DFT results

We ran PET-OMat-S (machine-learned potential) on Ta$_3$Ge$_2$Sn (P3m1) (remark: doubtful: the cell is unstable against strain in DFT) and found that its elastic stiffness coefficient c$_{11}$ is 105.4 GPa, its elastic stiffness coefficient c$_{12}$ is 133.2 GPa, its elastic stiffness coefficient c$_{13}$ is 47.30 GPa, its elastic stiffness coefficient c$_{33}$ is 99.05 GPa and its elastic stiffness coefficient c$_{44}$ is 11.39 GPa.